| formula | case | method | remark | q(EF = E_VBM), GaAs [e] | stable charge state at the CBM of GaAs [e] |
|---|---|---|---|---|---|
| Ga_As near the Al2O3/As-terminated GaAs(001) interface | 6.5 Å into the GaAs from interface 2, the lower As-terminated (001) face of GaAs against Al2O3, at a site bonded to 4 Ga | HSE | one site in one model; shallow levels aren't counted | 0.00 | -2 |